{"formula": "PdPt3Sn8", "sg": "Pm-3m", "xc": "TM", "cell volume per atom [Å^3/atom]": 22.3}
{"formula": "Cd4SSe2Te", "sg": "Amm2, no. 38", "case": "at 4 GPa", "xc": "PET-OMAD-S (machine-learned potential)", "cell volume per atom [Å^3/atom]": 26.8}